Q: What does rev-vdW-DF2 + harmonic transition-state theory give for inward diffusion of F at the Mo(111) surface (the most weakly bound atom of an adsorbed layer of 9.7 F atoms/nm² (5 per cell), with the others left on the surface, from its most stable site up to 2.15 Å deep to that 2.15 to 4.3 Å deep) (remark: not checked against measurements; metastable, as a structure with another adatom moved lies lower)?
A: The decadic logarithm of the 200 °C rate coefficient in s⁻¹ is 8.4, the decadic logarithm of the 300 °C rate coefficient in s⁻¹ is 9.2 and the decadic logarithm of the 400 °C rate coefficient in s⁻¹ is 9.7.

Q: What does r²SCAN+rVV10 + harmonic transition-state theory on rescaled rev-vdW-DF2 geometries and vibrations give for inward diffusion of S at the ferromagnetic Ni(100) surface (1.8 S atoms/nm², from its most stable site on the surface to that 2.15 to 4.3 Å deep) (remark: not checked against measurements; rough, as the saddle is mainly a motion of other atoms; the saddle leads to a state with a displaced host atom)?
A: The decadic logarithm of the 200 °C rate coefficient in s⁻¹ is -34.1, the decadic logarithm of the 300 °C rate coefficient in s⁻¹ is -25.9 and the decadic logarithm of the 400 °C rate coefficient in s⁻¹ is -20.2.

Q: What does r²SCAN+rVV10 + harmonic transition-state theory on rescaled rev-vdW-DF2 geometries and vibrations give for oxygen outdiffusion at the ruthenium (10-11) surface (subsurface (up to 2.15 Å deep) → surface, most stable site of each, for the weakest-bound O at 4.5 atoms/nm² (3/cell), others still adsorbed) (remark: not checked against measurements)?
A: The decadic logarithm of the 200 °C rate coefficient in s⁻¹ is 9.1, the decadic logarithm of the 300 °C rate coefficient in s⁻¹ is 9.8 and the decadic logarithm of the 400 °C rate coefficient in s⁻¹ is 10.3.

Q: What does rev-vdW-DF2 + harmonic transition-state theory give for outward diffusion of N at the Mo/Si-terminated tetragonal MoSi2(110) surface (N coverage 5.6 nm⁻² (3 per cell), least strongly bound atom, lowest-energy site at depth 2.15–4.3 Å → lowest-energy subsurface site at depth ≤ 2.15 Å, others stay on the surface) (remark: not checked against measurements)?
A: The decadic logarithm of the 200 °C rate coefficient in s⁻¹ is 6.4, the decadic logarithm of the 300 °C rate coefficient in s⁻¹ is 7.6 and the decadic logarithm of the 400 °C rate coefficient in s⁻¹ is 8.4.